DFT results

r²SCAN+rVV10 predicts that PbFCl-type EuIF has a shear modulus of 17 GPa and a Young's modulus of 42 GPa.
HSE predicts that TlI (I4/m) has a theoretical band gap of 2.26 eV. Experimentally, TlI (Cmcm) has a band gap of 2.79 eV.